DFT results

Q: What does transition-state theory on r2SCAN+rVV10 give for the reaction Ru(tmm)(CO)3 → Ru(tmm)(CO)2* + CO* (and then CO leaves to the gas; Ru(tmm)(CO)3 = tricarbonyl(trimethylenemethane)ruthenium) on Cu(100) surface with a c(2×2) half layer of Cl in fourfold hollows (1.01 nm² periodic slab, gas held at 10 Pa) (remark: this method missed its lab check on sticking probabilities; a higher saddle may lie on the way; an upper limit)?
A: The log10 of the net rate per site in s⁻¹, ignoring competing reactions (150 °C) is -21.0, the log10 of the net rate per site in s⁻¹, ignoring competing reactions (250 °C) is -17.0, the log10 of the net rate per site in s⁻¹, ignoring competing reactions (350 °C) is -14.2 and the log10 of the net rate per site in s⁻¹, ignoring competing reactions (450 °C) is -12.2.

Q: What does transition-state theory on optB88-vdW//r2SCAN+rVV10 give for HfCl4 adsorbed on a full inhibitor layer of phenol (bound by phenol → C6H5O* + ½ H2; 2.7 per nm²), less one molecule per cell, on clean W(110) (1.48 nm² periodic slab, gas held at 10 Pa) (remark: not checked against measurements; with estimated vibrations)?
A: The log10 of the equilibrium fractional coverage by the intact molecule, ignoring reactions (250 °C) is 0.0.

Task: estimate the rev-vdW-DF2//r2SCAN+rVV10 result for the reaction [C2H3O2]* + Ru(cymene)(chd) → [C2H3O2]Ru(cymene)* + chd (Ru(cymene)(chd) = (1,3-cyclohexadiene)(p-cymene)ruthenium) at a full inhibitor layer of acetic acid (bound by AcOH → C2H3O2* + ½ H2; 5.6 per nm²), less one molecule per cell, on clean TiN(100) surface (lateral cell area: 1.78 nm²) (remark: not checked against measurements; a spectator ligand has slipped on or left its metal).
Answer: reaction energy (from the separated reactants to the separated products) 2.60 eV

Task: estimate the transition-state theory on rev-vdW-DF2//r2SCAN+rVV10 result for the reaction O-[C5H13O2Si]* + Hf(NEtMe)4 → O-Hf(NEtMe)3* + [C5H13O2Si]NEtMe* (Hf(NEtMe)4 = tetrakis(ethylmethylamido)hafnium) at a full inhibitor layer of trimethoxy(propyl)silane (bound by Si(nPr)(OMe)3 + H* → SiC5H13O2* + CH4O; 2.5 per nm²), less one molecule per cell, on amorphous HfO2 with 6.7 OH per nm² (1.19 nm² cell, gas at 10 Pa) (remark: not checked against measurements; a by-product's leaving isn't counted; an unconfirmed saddle; crowded by its periodic images; one patch of a glass that a learned potential made; other bonds change too; the product can fall back, so it assumes a further step that takes 1 s; with estimated vibrations).
Answer: log10 of the net rate per site in s⁻¹, ignoring competing reactions (150 °C) -20.3, log10 of the net rate per site in s⁻¹, ignoring competing reactions (250 °C) -19.8 and log10 of the net rate per site in s⁻¹, ignoring competing reactions (350 °C) -19.5

Task: estimate the transition-state theory on r2SCAN+rVV10 result for dicarbonyl(cyclopentadienyl)cobalt adsorbed on a full inhibitor layer of acetic acid (bound by AcOH → C2H3O2* + ½ H2; 7.6 per nm²) on clean Ru(0001) (lateral cell area: 1.57 nm²) (remark: not checked against measurements; with estimated vibrations).
Answer: log10 of the rate constant of molecular desorption in s⁻¹ (150 °C) 12.8

Q: What does r2SCAN+rVV10 give for MoCl5 adsorbed on a full inhibitor layer of benzoic acid (bound by PhCOOH + OH* → C7H5O2* + H2O; 3.4 per nm²), less one molecule per cell, on a-SiO2 slab with 4.1 surface OH per nm² (lateral cell area: 1.45 nm²) (remark: not checked against measurements; one patch of a glass that a learned potential made; the slab has a lower form)?
A: The molecular adsorption energy (negative if bound) is -1.31 eV.

Task: estimate the HSE06-D3(BJ)//r2SCAN+rVV10 result for the reaction N-H* + HfCl4 → N-HfCl3* + HCl at a full inhibitor layer of octylphosphonic acid (bound by OctPO3H2 + NH2* → PC8H18O3* + NH3; 4.3 per nm²) on amorphous Si3N4 with 4.3 NH2 and 4.3 NH per nm² (1.16 nm² cell) (remark: not checked against measurements; from a constrained structure, not a true saddle; its edge-sharing tetrahedra may be unusually reactive; one patch of a glass that a learned potential made; the slab has a lower form).
Answer: transition-state energy (relative to the separated reactants) 3.18 eV, activation barrier (from the adsorbed state) 3.67 eV and shift of the transition-state energy by the inhibitor (inhibited less uninhibited surface, each at its best site) 4.68 eV

Task: estimate the optB88-vdW//r2SCAN+rVV10 result for H2 adsorbed on wurtzite CoO(0001) with 5.7 bridging OH per nm² (a model of cobalt's native oxide), carrying the product of Ru(tmm)(CO)3 → C7H5O3Ru* + H* (by C-H scission, and then H2O leaves to the gas, taking the surface's OH with it) (lateral cell area: 1.40 nm²) (remark: not checked against measurements; the precursor's own reaction is doubtful; this method nearly closes the oxide's gap).
Answer: molecular adsorption energy (negative if bound) -0.06 eV

Task: estimate the r2SCAN+rVV10 result for the reaction Ru(tmm)(CO)3 → Ru(tmm)(CO)2* + CO (Ru(tmm)(CO)3 = tricarbonyl(trimethylenemethane)ruthenium) at a full inhibitor layer of aniline (bound by aniline → C6H6N* + H*; 2.7 per nm²), less one molecule per cell, on bare amorphous Al2O3 (1.11 nm² cell) (remark: not checked against measurements; an unconfirmed saddle; one patch of a glass that a learned potential made).
Answer: transition-state energy (relative to the separated reactants) 1.09 eV, activation barrier (from the adsorbed state) 2.07 eV and shift of the transition-state energy by the inhibitor (inhibited less uninhibited surface, each at its best site) 1.07 eV

Q: What does transition-state theory on optB88-vdW//r2SCAN+rVV10 give for the reaction Ru(EtCp)* + H2 → RuH(EtCp)* + H* (with that H on an atom that held the fragment) on amorphous WO3 with 4.1 OH per nm² (a model of tungsten's native oxide), carrying the product of O-H* + Ru(EtCp)(dmpd) → O-Ru(EtCp)* + Hdmpd (1.46 nm² periodic slab, gas held at 10 Pa) (remark: not checked against measurements; one patch of a glass that a learned potential made; the adsorbed and transition states count from slightly different forms of the surface; the precursor's own reaction is doubtful; the reference surface relaxed to a lower form)?
A: The log10 of the rate constant of the reaction from the adsorbed state in s⁻¹ (250 °C) is 1.5.

Task: estimate the transition-state theory on r2SCAN+rVV10 result for the reaction MoOCl(μ-O)* + H2 → MoHO(μ-O)* + HCl on Si(100)-(2×1), with one H on each dimer atom, carrying the product of Si-H* + MoO2Cl2 → Si-MoO2Cl* + HCl (with one of its O inserted into a bond of the surface) (1.18 nm² periodic slab, gas held at 10 Pa) (remark: not checked against measurements; a barrierless path may exist; a lower path may exist; a spin crossing wasn't calculated; the precursor's own reaction is doubtful).
Answer: Arrhenius activation energy of the reaction from the adsorbed state (250 °C) 1.37 eV, log10 of the prefactor of the reaction from the adsorbed state in s⁻¹ (250 °C) 13.6, log10 of the rate constant of the reaction from the adsorbed state in s⁻¹ (250 °C) 0.3 and log10 of the reverse rate constant in s⁻¹ (250 °C) 11.4

Q: What does transition-state theory on optB88-vdW//r2SCAN+rVV10 give for the reaction MoO2Cl2 → MoOCl2* + O* at a full inhibitor layer of aniline (bound by aniline → C6H6N* + H*; 2.7 per nm²) on bare NiSi(010), in the setting Pnma, whose b is the shortest axis (1.13 nm² cell, gas at 10 Pa) (remark: not checked against measurements; the product can fall back, so it assumes a further step that takes 1 s; the slab has a lower form; with estimated vibrations)?
A: The log10 of the net rate per site in s⁻¹, ignoring competing reactions (250 °C) is -7.4, the log10 of the net rate per site in s⁻¹, ignoring competing reactions (400 °C) is -5.8 and the log10 of the net rate per site in s⁻¹, ignoring competing reactions (550 °C) is -4.7.

Task: estimate the r2SCAN+rVV10 result for the reaction MoCl5 → MoCl4* + Cl* at a full inhibitor layer of 1,3-diisopropylimidazol-2-ylidene (bound by IiPr → C9H15N2* + ½ H2; 2.0 per nm²) on bare Mo(110) (1.54 nm² cell) (remark: not checked against measurements; from a constrained structure, not a true saddle; the reference layer relaxed to a lower form).
Answer: transition-state energy (relative to the separated reactants) -2.71 eV

Q: What does optB88-vdW//r2SCAN+rVV10 give for the reaction O-H* + Ru(PhEt)(Et-chd) → O-Ru(Et-chd)(PhEt·H)* (Ru(PhEt)(Et-chd) = (1-ethyl-1,4-cyclohexadiene)(ethylbenzene)ruthenium) on a-InGaZnO4 slab with 6.9 surface OH per nm² (lateral cell area: 1.16 nm²) (remark: not checked against measurements; one patch of a glass that a learned potential made; the slab has a lower form)?
A: The reaction energy (from the separated reactants to the adsorbed products) is -0.77 eV.

Q: What does rev-vdW-DF2//r2SCAN+rVV10 give for the reaction O-H* + HfCpCl3 → O-Hf(C5H5)Cl2* + HCl (HfCpCl3 = trichloro(cyclopentadienyl)hafnium) on disordered RuO2 layer on Ru(0001), with 3.8 OH per nm² (a model of ruthenium's native oxide) (1.57 nm² cell) (remark: not checked against measurements; a structure isn't fully relaxed; its electronic state is in doubt; one patch of a glass that a learned potential made; other bonds change too)?
A: The reaction energy (from the separated reactants to the adsorbed products) is -0.33 eV and the desorption energy of the gaseous product is 0.22 eV.

Task: estimate the RPBE//r2SCAN+rVV10 result for the reaction C2H3O2* + H2O → AcOH + OH* at a full inhibitor layer of acetic acid (bound by AcOH → C2H3O2* + ½ H2; 7.2 per nm²) on clean Pt(111) (lateral cell area: 1.67 nm²) (remark: r2SCAN+rVV10 missed its lab check on layers' densities and losses).
Answer: reaction energy (from the separated reactants to the adsorbed products) -0.37 eV, reaction energy (from the separated reactants to the separated products) -0.20 eV and desorption energy of the gaseous product 0.17 eV